{"compound": "gas-phase TS for protolytic formation of SiBrCl3 from SiCl4 and HBr with release of HCl", "system": "reaction path with 2S+1 = 1", "method": "ωB97X-D3(BJ)", "interatomic distance R(Si-Cl) of the cleaving bond [Å]": 2.33, "MBO of the breaking Si–Cl bond": 0.69, "interatomic distance R(H-Br) of the cleaving bond [Å]": 1.85, "MBO of the breaking H–Br bond": 0.30, "d(Si–Br) of the forming bond [Å]": 2.50, "Mayer bond order of the incipient Si···Br bond": 0.74}
{"compound": "the gas-phase ligand exchange SiHCl3 + Si(CH3)3(N(CH3)2) → SiHCl2N(CH3)2 + SiCl(CH3)3", "method": "ωB97X-D3(BJ)", "bond length r(Si–Cl) (reactant 1, reacting bond) [Å]": 2.03, "Mayer bond order in reactant 1 of the Si–Cl bond involved in the reaction": 1.22, "Si Hirshfeld charge (first reactant) [e]": 0.35, "reacting Si-N bond distance in reactant 2 [Å]": 1.74, "Si-N Mayer BO (reacting bond, reactant 2)": 1.07, "Hirshfeld charge on Si in the second reactant [e]": 0.41}
{"compound": "transition state of the gas-phase ligand exchange MoCp2Cl2 + SiH3N(CH3)2 → Mo(N(CH3)2)Cp2Cl + SiH3Cl", "system": "singlet PES, step 2/2", "method": "ωB97X-D3(BJ)", "Si–Cl distance (bond formed in the reaction) [Å]": 2.26, "MBO(Si–Cl) for the bond formed during the reaction": 0.80}
{"compound": "AlH2Cl···SiH3Cl product complex formed by gas-phase ligand exchange between AlHCl2 and SiH4", "system": "in the singlet electronic state", "method": "ωB97X-D3(BJ)", "Si–Cl distance (bond formed in the reaction) [Å]": 2.11, "MBO(Si–Cl) for the bond formed during the reaction": 0.93}